| formula | symmetry | system | method | remark | result |
|---|---|---|---|---|---|
| gas-phase dissociative ionization e⁻ + LuMe2 → LuMe + CH3⁺ + 2 e⁻ | - | - | CCSD(T)//ωB97X-D3(BJ) | not checked against measurements | E_th (thermochemical, 0 K) 11.77 eV |
| the reaction TaI5(g) + 7/3 [AlCl3]2(g) + 7 H2(g) → Al3Ta(s) + 5/3 AlI3(g) + 14 HCl(g) | - | - | ωB97M(2) with measured sublimation enthalpies and rev-vdW-DF2's formation energy of the solid | the same calculation in ωB97M-V missed its lab check | ΔH(298 K) of reaction 14.87 eV |
| Al2Cu | I4/mcm, No. 140 | (111) surface plane, outer planes as cut: Al/Cu2/Al/Al2 at depths of 0.0/0.2/0.4/1.0 Å, axes: 6.0 × 6.0 × 4.9 Å | r2SCAN+rVV10//rev-vdW-DF2 | not checked against measurements | work function Φ 4.26 eV |
| reaction Ti(N(CH3)2)3(NH2)(Cp)* → Ti(N(CH3)2)3(Cp)* + NH2* on N/Ti-terminated TiN(100) | - | - | optB88-vdW//rev-vdW-DF2 | the same calculation in rev-vdW-DF2 missed its lab check | E_a from the adsorbed reactant 0.76 eV |
| α-cristobalite SiO2(101) with 4.9 single silanols per nm² | - | reaction O-HfBr3* + H → O-HfBr2* + HBr (ligand's removal by a hydrogen atom; following O-H* + HfBr4 → O-HfBr3* + HBr; the grafted Hf is bonded to one O and one OH of the surface), 1.63 nm² cell | HSE06-D3(BJ)//r2SCAN+rVV10 | not checked against measurements | reactant adsorption energy (negative if bound) -0.05 eV; overall reaction energy, from separated reactants to separated products 0.76 eV; E_rxn with the gaseous product still adsorbed, relative to the separated reactants 0.34 eV; desorption energy of the volatile product 0.42 eV |
| HfSiO4 in the amorphous state | - | one H2O molecule, saddle-point configuration at one amorphous cell's Si7O7 ring bottleneck, nearest atom 2.25 Å from the center in the gas-free matrix, minimum penetrant–matrix distance H–O 2.01 Å | r2SCAN+rVV10 | a learned potential made the glass; for the intact gas, which may also react with the glass; one of the path's saddles is unconfirmed, so the barrier may be too low; a lower path may be missing | ω_harm of the guest (7th highest mode, fixed host) 220 1/cm; ω_harm of the guest (8th highest mode, fixed host) 200 1/cm |
| Ir(111), with a quarter layer of O in fcc hollows (2×2), after adsorbing 7.9 Cl per nm² | - | removal of one surface atom as IrCl(g), cell area 1.02 nm² | r2SCAN+rVV10 | not checked against measurements; an upper bound; its electronic state is in doubt | lowest-energy removal cost among the sites examined, any ligands taken off the surface 5.84 eV |
| the gas-phase dissociative ionization e⁻ + SiH3(NH2) → SiH2(NH2) + H⁺ + 2 e⁻ | - | - | ωB97M-V//ωB97X-D3(BJ) | not checked against measurements | E_th (thermochemical, 0 K) 17.32 eV |
| AlMe2Cl adsorbed on AlN(10-10), with one OH on each top Al and one H on each top N | - | coverage 1.08 per nm², intact | rev-vdW-DF2//r2SCAN+rVV10 | not checked against measurements; the surface is metastable, as it has a lower form | adsorption energy relative to half a free dimethylaluminium chloride molecule, [AlMe2Cl]2 -0.93 eV |
| gas-phase ion-pair formation e⁻ + Se(NMe2)(OH) → Se(OH)⁻ + NMe2⁺ + e⁻ | - | - | ωB97M-V//ωB97X-D3(BJ) | not checked against measurements; a ground state's spin is unsure; the ion is taken intact, though it has a lower isomer | E_th (thermochemical, 0 K) 9.32 eV |
| monoclinic HfO2 | P21/c, No. 14 | V_O-C_O, charge 0, on the O site with 3 Hf at 2.04 to 2.14 Å and the O site with 4 Hf at 2.14 to 2.25 Å, atom: Hf with 5 O at 2.05 to 2.30 Å and 1 C at 2.08 Å, 2.1 Å from the defect | HSE06 ΔSCF on r2SCAN geometries | such values missed their lab check, which had only other elements; the frozen core may make Hf's shifts 10 to 20% too large | binding-energy shift of the Hf 4f photoemission peak from its position in the defect-free material -1.07 eV |
| reaction Ta(N(CH3)2)2(NH2)* → Ta(N(CH3)2)2* + NH2* on N-terminated ε-TaN(10-11) | - | - | RPBE//rev-vdW-DF2 | - | E_a from the adsorbed reactant 0.66 eV |